{"compound": "SnSrOSe", "space_group": "Pnma, orthorhombic", "method": "r²SCAN+rVV10", "hole mass (along c) [m_e]": 0.45, "hole mass (along a) [m_e]": 1.3, "hole mass (along b) [m_e]": 1.9}
{"compound": "AlGaCdS4", "space_group": "I-4, tetragonal", "method": "r²SCAN + SOC", "valence spin splitting [meV]": 0.00, "conduction spin splitting [meV]": 0.00}
{"compound": "Ta2Gd2O7Cl2", "space_group": "C2/m, monoclinic", "method": "r²SCAN", "volume [Å³ per atom]": 14.3}
{"compound": "InPtPdMg", "space_group": "F-43m, cubic", "method": "r²SCAN", "states at the Fermi level per eV per atom of its element (Pd 4d)": 0.25, "states at the Fermi level per eV per atom of its element (Pt 5d)": 0.29, "states at the Fermi level per eV per atom of its element (In 5s)": 0.082, "states at the Fermi level per eV per atom of its element (In 5p)": 0.48}
{"compound": "ZrMoP", "space_group": "P-62m", "method": "r²SCAN", "mean Bader charge (Zr) [e]": 1.53, "mean Bader charge (Mo) [e]": -0.02, "mean Bader charge (P) [e]": -1.52}
{"compound": "CuSc3O", "space_group": "Cmcm, orthorhombic", "method": "r²SCAN", "elastic constant (C44) [GPa]": 47.5, "elastic constant (C55) [GPa]": 71.2, "elastic constant (C66) [GPa]": 49.8}
{"compound": "Pt2AuZn4", "space_group": "Cmmm", "method": "r²SCAN", "plasma frequency [eV]": 5.88, "rms Fermi velocity [×10⁵ m/s]": 9.26, "resistivity times mean free path [×10⁻¹⁶ Ω m²]": 14.1, "lowest plasma frequency [eV]": 3.97, "highest plasma frequency [eV]": 7.04, "resistivity times mean free path along best axis [×10⁻¹⁶ Ω m²]": 9.94}
{"compound": "NiFeScP2", "space_group": "I-4m2, tetragonal", "method": "r²SCAN", "net magnetic moment [μB per atom]": 0.32}
{"compound": "Ru6Pa2P", "space_group": "Fm-3m, cubic", "method": "r²SCAN", "interband ε2 (0.5 eV)": 73, "interband ε2 (0.75 eV)": 42, "interband ε2 (1 eV)": 34, "interband ε2 (1.25 eV)": 26, "interband ε2 (1.5 eV)": 23, "interband ε2 (2 eV)": 22}
{"compound": "Zn5FeZr6", "space_group": "Immm, orthorhombic", "method": "r²SCAN", "site moments (Fe) [μB]": 1.94}
{"compound": "K2TiHF7", "space_group": "P21/m", "method": "r²SCAN", "field gradient Vzz (Ti) [×10²¹ V/m²]": 1.69, "field gradient's asymmetry (Ti)": 0.14, "quadrupole coupling size (Ti) [MHz]": 10.1, "highest NQR line (Ti) [MHz]": 2.16, "field gradient Vzz (H) [×10²¹ V/m²]": 3.16, "field gradient's asymmetry (H)": 0.01}
{"compound": "Np3SrBa2N8", "space_group": "R3m, rhombohedral", "method": "r²SCAN", "mean Bader charge (Ba) [e]": 1.44, "mean Bader charge (Sr) [e]": 1.53, "mean Bader charge (Np) [e]": 2.32, "mean Bader charge (N) [e]": -1.42}
{"compound": "In2Sr2Ba2N", "space_group": "I4_1/amd, tetragonal", "method": "r²SCAN", "formation energy [eV per atom]": -0.59}
{"compound": "FeCr3Ta4", "space_group": "Pmmm, orthorhombic", "method": "r²SCAN", "states at Fermi level with spin-orbit coupling [per eV per atom]": 0.59, "cohesive energy with spin-orbit coupling [eV/atom]": 5.61}
{"compound": "Al4Pt4Y3", "space_group": "Immm, orthorhombic", "method": "r²SCAN", "reflectance (450 nm) [%]": 48, "reflectance (550 nm) [%]": 52, "reflectance (633 nm) [%]": 59, "reflectance (650 nm) [%]": 60}
{"compound": "Mo2VO6", "space_group": "P4_2/mnm, tetragonal", "method": "r²SCAN+U", "colour CIELAB (L*)": 43, "colour CIELAB (a*)": 6, "colour CIELAB (b*)": -7, "colour CIELAB (C*)": 9}